Computed values

Crystal & Symmetry & System & Theory & Result \\
\hline
BiSb$_{5}$As$_{6}$ & Cm & - & PBE & theoretical density 6.399 g cm⁻³; average distance from each atom to its closest neighbor 2.682 Å; unit cell dimension a 7.872 Å; unit-cell parameter b 12.39 Å; unit cell dimension c 7.118 Å; β (conventional cell) 108.7 ° \\
VW$_{2}$N$_{3}$ & Amm2 & - & PBE & cell volume per atom 9.8 Å³ per atom \\
(11$\bar{2}$0)-oriented HgZnS$_{2}$ surface & P3m1 & 5.9 Å thick film & AM05 & ionization potential 5.94 eV \\
TaNbN & P3m1 & (11-20) surface, 4.6 Å film & AM05 & density of states within about 0.2 eV of the Fermi energy 0.749 states/eV per atom \\